With rev-vdW-DF2, we obtain for the dissociation of SiHI3* into SiHI2* and I* on the Si-terminated HfSi(210) surface (lattice parameters b < c < a) (remark: it probably has a faster way to split; further bonds break past the saddle) a Si-I bond length in the transition state (breaking bond) of 3.42 Å, an abs(ν_imag) at the TS, rigid slab of 24 1/cm, a q_Bader(ads) at the TS of -0.95 e and a ZPE difference between transition state and initial state of -0.01 eV.